Computed values

We ran SevenNet-0 (machine-learned potential) on Co₅Ni (No. 123) and found that its bulk elastic modulus is 148 GPa. When Ta3NbW2Ag2 (Pmm2) is calculated with HISS+SOC, the calculated band-gap energy is 0.0 eV. When RbBrF (No. 139) is calculated with evGW0@PBEsol, the calculated band-gap energy is 5.6 eV. We ran CHGNet 0.3.0 (machine-learned potential) on hexagonal VSi₂ (remark: without LO-TO splitting) and found that its highest Γ-point phonon frequency is 313 cm-1. When SnPbGe₂CSi₃ (No. 6) is calculated with SOGGA (remark: doubtful), the electronic DOS in a window of about ±0.4 eV centered on the Fermi energy is 0.301 states/eV per atom. We ran PET-MAD-S 1.6+D3(BJ) (machine-learned potential) on Mg₈SeSTe₆ (No. 6) (-1% [010] uniaxial strain) and found that its volume is 30 A^3/atom. When Ta3Si (Pm-3m) is calculated with PBEsol, the volume is 16 A^3/atom. We ran LDA on MnNb (Pm-3m) and found that its electronic DOS in a window of about ±0.2 eV centered on the Fermi energy is 0.366 states/eV per atom, its ⟨vF⟩ is 5.960 10⁵ m/s, its G_Hill is 93.56 GPa, its Hill-averaged Young's modulus is 250.2 GPa, its elastic modulus C11 is 477.2 GPa and its elastic modulus C12 is 146.0 GPa. We ran PET-OMat-S (machine-learned potential) on Co₈SiGe₃ (No. 221) and found that its volume is 13 A^3/atom. We ran PBEsol on TaNbN₂ (No. 26) and found that its ΔEf is -0.9 eV atom⁻¹. When 8H-ZnS (P63mc) (+1.6% biaxial strain in the (11-20) plane, other dimensions held) is calculated with PBEsol, the calculated band-gap energy is 1.9 eV. When unstrained ZnS (8H, P63mc) is measured, the band gap is 3.83 eV. When Al₂PAsO₈ (No. 65) is calculated with PBEsol (remark: without LO-TO splitting), the highest Γ-point phonon frequency is 864 cm-1. When ScAl₂N₃ (No. 44) is calculated with HSEsol, the volume is 11 A^3/atom. We ran PBEsol on BaMgAu₂ (No. 166) and found that its volume is 26 A^3/atom. When SrScAu₂Ga₂ (No. 164) is calculated with HISS, the calculated band-gap energy is 0.0 eV. When BaSrLa₄Ca₂O₁₀ (No. 97) is calculated with TASK, the calculated band-gap energy is 4.4 eV.